{"compound": "(110)-oriented silicon in which every top surface atom carries one H atom", "system": "etch step (*Si)(*SiH)2SiBr + H2O(g) → (*Si)(*SiH)SiBr(OH) + *SiH2 (H2O breaking the Si-Si chain bond), 1.25 nm² surface cell", "method": "r2SCAN+rVV10", "new Si-O bond length in the product [angstrom]": 1.67, "new Si-H bond length in the product [angstrom]": 1.52}
{"compound": "α-quartz SiO2(10-10) with 7.6 × 10¹⁴ vicinal silanols cm⁻²", "system": "etch step (*O)2Si(OH)2 + H2O(g) + H2O(g) → (*O)Si(OH)3 + *OH + H2O(g) (H2O breaking the Si-O back bond, with a second H2O as the proton's relay; once the site has reacted with 1 H2O), 1.31 nm² surface cell", "method": "r2SCAN+rVV10", "new Si-O bond length in the product [angstrom]": 1.65, "new O-H bond length in the product [angstrom]": 0.96}